GaAl3P4 (P-43m, no. 215), Zn interstitial, ordered alloy, chemical potentials referenced to the elemental phases / r2SCAN with HSE06 band edges (remark: a lower state may be missing; not checked against measurements) / formation energy with Fermi level in mid gap: 2.05 eV / most stable charge with Fermi level in mid gap: 2 e
rutile SnO2, P incorporated on the O sublattice, chemical potentials referenced to the elemental phases / r2SCAN with HSE06 band edges (remark: an unsure finite-size correction; not checked against measurements) / formation energy with Fermi level in mid gap: 2.15 eV / most stable charge with Fermi level in mid gap: 5 e